Simulation summary

Q: What does r²SCAN give for wurtzite AlN with 16.7% Zn and 16.7% Ti on the cation sublattice ((0001) film, in-plane biaxial strain +2%, a single quasi-random Al32Zn8Ti8N48 configuration, best (lowest) unconstrained path found for reversing P in 48 f.u.) (remark: not checked against measurements)?
A: The ferroelectric switching barrier is 69.7 meV per formula unit.

Task: estimate the r²SCAN+rVV10 result for wz-AlN with Hf and compensating vacancies on 6.25% and 2.08% of the cation lattice sites, respectively ((0001) film, in-plane biaxial strain +2%, a single quasi-random Al44Hf3N48 configuration, best (lowest) unconstrained path found for reversing P in 48 f.u.) (remark: not checked against measurements).
Answer: ferroelectric switching barrier 70.2 meV per formula unit

Q: What does LDA give for Ti-doped polar orthorhombic HfO2 (Pca2₁) with Ti on 12.5% of cation sites (0% biaxially strained (001) film, disorder represented by a single Hf28Ti4O64 SQS, concerted polarization flip, polar and spacer layers exchanging roles) (remark: not checked against measurements)?
A: The ferroelectric switching barrier is 49.2 meV per formula unit, the energy of the switched state referenced to the as-built state, dopants staying on the same sites is 0.3 meV per formula unit and the P_s along c (ΔP/2) is 58.4 μC cm⁻².

Task: estimate the r²SCAN+rVV10 result for Ce-doped polar orthorhombic HfO2 (Pca2₁) with Ce on 6.25% of cation sites (+1% biaxially strained (001) film, disorder represented by a single Hf30Ce2O64 SQS, concerted polarization flip, polar and spacer layers exchanging roles) (remark: not checked against measurements; probably an upper bound).
Answer: ferroelectric switching barrier 74.4 meV per formula unit

Task: estimate the GGA-PBEsol result for polar orthorhombic (Pca21) ZrO2 with Al on 6.25% of the cation sites and Ta on 6.25% of the cation sites (0% biaxially strained (001) film, disorder represented by a single Zr28Al2Ta2O64 SQS, concerted polarization flip, polar and spacer layers exchanging roles) (remark: not checked against measurements).
Answer: ferroelectric switching barrier 29.7 meV per formula unit, energy of the switched state referenced to the as-built state, dopants staying on the same sites 8.3 meV per formula unit and P_s along c (ΔP/2) 47.9 μC cm⁻²

Task: estimate the r²SCAN+rVV10 result for the polar Pca2₁ phase of Hf0.5Zr0.5O2 with 6.25 cat.% Ca and compensating vacancies on 3.12% of O sites (0% biaxially strained (001) film, disorder represented by a single Hf15Zr15Ca2O62 SQS, concerted polarization flip, polar and spacer layers exchanging roles) (remark: not checked against measurements).
Answer: ferroelectric switching barrier 57.7 meV per formula unit, energy of the switched state referenced to the as-built state, dopants staying on the same sites 44.1 meV per formula unit and P_s along c (ΔP/2) 44.7 μC cm⁻²

Task: estimate the HSE06 on r²SCAN+rVV10 geometries result for wurtzite GaN with Cr on 25% of the cation sites (stress-free, one quasi-random Ga36Cr12N48 cell, uniform polarization reversal through the layered hexagonal structure) (remark: not checked against measurements; a structure has almost no gap, so the k-mesh may be too coarse; an electronic state is unsure).
Answer: ferroelectric switching barrier 246.0 meV per formula unit

Q: What does LDA give for polar orthorhombic (Pca21) Hf0.5Zr0.5O2 with Sr on 3.12% of the cation sites and compensating vacancies on 1.56% of the O sites ((001) film at -1% biaxial strain, one quasi-random Zr16Hf15SrO63 cell, uniform polarization reversal with oxygen crossing the cation planes, through Pbcm) (remark: not checked against measurements)?
A: The ferroelectric switching barrier is 140.9 meV per formula unit, the energy of the switched state referenced to the as-built state, dopants staying on the same sites is 0.5 meV per formula unit and the P_s along c (ΔP/2) is 64.8 μC cm⁻².